{"compound": "hexagonal La2O3", "space_group": "P-3m1", "system": "N on O's site next to Si on La's site, charge +1, spin 1/2, on the O site with 6 La at a mean 2.73 Å, about Cs symmetry, nucleus: La with 6 O at 2.37 to 2.68 Å and 1 N at 2.69 Å, 2.69 Å from the atom with the most spin, mean of 2 alike", "method": "r2SCAN on HSE06 geometries", "remark": "this charge is never the stable one; the isotropic part lacks core polarization", "isotropic HFCC for lanthanum-139 [MHz]": -18.4, "lanthanum-139 axial hyperfine parameter b (with A∥ = a + 2b) [MHz]": 3.15}